Crystal; Symmetry; Method; Result
trigonal Zr6N; P-31m, No. 162; SevenNet-0 (machine-learned potential); "shear modulus (Hill average) 14.26 GPa; Young's modulus (Hill average) 40.51 GPa; elastic constant C11 92.94 GPa; elastic constant C12 74.64 GPa; elastic constant C13 74.18 GPa; elastic constant C33 142.5 GPa"
monoclinic FeRuP2; P21/m, No. 11; PET-OMat-S (machine-learned potential); "shear modulus (Hill average) 104.3 GPa; Young's modulus (Hill average) 266.8 GPa; Poisson's ratio (Hill average) 0.279; longitudinal speed of sound in a polycrystal 6.835 km/s; transverse speed of sound in a polycrystal 3.786 km/s; elastic Debye temperature 541.3 K"
cubic Pd7Sb; Fm-3m, No. 225; PET-OMat-S (machine-learned potential); "shear modulus (Hill average) 37.89 GPa; Young's modulus (Hill average) 104.8 GPa; elastic constant C11 174.9 GPa; elastic constant C12 136.4 GPa; elastic constant C44 59.44 GPa; Poisson's ratio (Hill average) 0.383"
tetragonal W7Al; P4/mmm, No. 123; PET-OMat-S (machine-learned potential); "shear modulus (Hill average) 100.7 GPa; Young's modulus (Hill average) 267.9 GPa; elastic constant C11 415.1 GPa; elastic constant C12 166.8 GPa; elastic constant C13 210.3 GPa; elastic constant C33 357.0 GPa"